According to DFT (r2SCAN), AuPdTa3 (space group I4mm, no. 107) has a mean Bader charge (Ta) of 0.55 e, a mean Bader charge (Pd) of -0.74 e and a mean Bader charge (Au) of -0.93 e. At the r2SCAN+rVV10 level, C11H17NO9Zn (space group P1) shows a mean Bader charge (N) of -1.32 e, a mean Bader charge (H) of 0.36 e, a mean Bader charge (Zn) of 1.42 e, a mean Bader charge (C) of 0.47 e and a mean Bader charge (O) of -1.26 e. At the DFT (r2SCAN) level, Ti6O2N (space group Pnnm, no. 58) shows a mean Bader charge (Ti) of 0.80 e, a mean Bader charge (O) of -1.47 e and a mean Bader charge (N) of -1.89 e. According to DFT (r2SCAN), MoV2Ti (space group P4/mmm, no. 123) has a mean Bader charge (Ti) of 0.79 e, a mean Bader charge (V) of 0.06 e and a mean Bader charge (Mo) of -0.91 e. According to DFT (r2SCAN), Cu2O5As (space group Pnnm, no. 58) has a mean Bader charge (Cu) of 1.36 e, a mean Bader charge (As) of 2.82 e and a mean Bader charge (O) of -1.11 e. According to DFT (r2SCAN), ZrNb7 (space group R-3m) has a mean Bader charge (Zr) of 0.76 e and a mean Bader charge (Nb) of -0.11 e. At the DFT (r2SCAN) level, In3PO4 (space group P63, no. 173) shows a mean Bader charge (In) of 0.78 e, a mean Bader charge (P) of 3.84 e and a mean Bader charge (O) of -1.55 e. At the r2SCAN+U level, TlMn3C4O12 (space group R32, no. 155) shows a mean Bader charge (Tl) of 1.18 e, a mean Bader charge (Mn) of 1.65 e, a mean Bader charge (C) of 2.37 e and a mean Bader charge (O) of -1.30 e. According to DFT (r2SCAN), Pd2Ni2Fe3 (space group Cmmm, no. 65) has a mean Bader charge (Fe) of 0.56 e, a mean Bader charge (Ni) of -0.25 e and a mean Bader charge (Pd) of -0.58 e. According to DFT (r2SCAN), Er3GaS6 (space group Cmc21) has a mean Bader charge (Er) of 1.99 e, a mean Bader charge (Ga) of 1.31 e and a mean Bader charge (S) of -1.22 e. At the DFT (r2SCAN) level, InPd4La2Sb3 (space group P-4m2, no. 115) shows a mean Bader charge (La) of 1.61 e, a mean Bader charge (Pd) of -0.75 e, a mean Bader charge (In) of 0.33 e and a mean Bader charge (Sb) of -0.17 e. At the DFT (r2SCAN) level, Ga3PtZr2 (space group Fmmm, no. 69) shows a mean Bader charge (Zr) of 1.49 e, a mean Bader charge (Pt) of -1.71 e and a mean Bader charge (Ga) of -0.42 e. According to DFT (r2SCAN), TaTi2 (space group P-1, no. 2) has a mean Bader charge (Ti) of 0.40 e and a mean Bader charge (Ta) of -0.81 e. At the DFT (r2SCAN) level, Ga2AuLa2 (space group C2/m, no. 12) shows a mean Bader charge (La) of 1.43 e, a mean Bader charge (Au) of -1.33 e and a mean Bader charge (Ga) of -0.77 e. According to DFT (r2SCAN), CuEuPrS3 (space group Pnma, no. 62) has a mean Bader charge (Pr) of 1.93 e, a mean Bader charge (Eu) of 1.52 e, a mean Bader charge (Cu) of 0.40 e and a mean Bader charge (S) of -1.28 e. According to DFT (r2SCAN), Mg8AgSn2 (space group C2/m) has a mean Bader charge (Mg) of 1.32 e, a mean Bader charge (Ag) of -4.23 e and a mean Bader charge (Sn) of -3.16 e.